Computed values

Fe13Si3 (Pm-3m) was studied in r2SCAN meta-GGA, where its mean energy of a set of vacancies equals 1.19 eV.

Within r2SCAN meta-GGA, ScWSi (Pnma) is found to have a mean energy of a set of vacancies of 3.25 eV.

Within r2SCAN meta-GGA, CaMgZn (Amm2) is found to have a mean energy of a set of vacancies of 0.88 eV.

BaCu9Ge4 (I4/mcm) was studied in DFT (PBEsol), where its mean energy of a set of vacancies equals 0.58 eV.

LiSr2Ge3 (Fmmm) was studied in r2SCAN meta-GGA, where its mean energy of a set of vacancies equals 1.28 eV.

Within r2SCAN meta-GGA, CaNi3Ga2 (P6/mmm) is found to have a mean energy of a set of vacancies of 1.50 eV.

PtGe3 (Cmce) was studied in r2SCAN meta-GGA, where its mean energy of a set of vacancies equals 0.17 eV.

Within r2SCAN meta-GGA, VMn2Al5 (I4/mmm) is found to have a mean energy of a set of vacancies of 1.17 eV.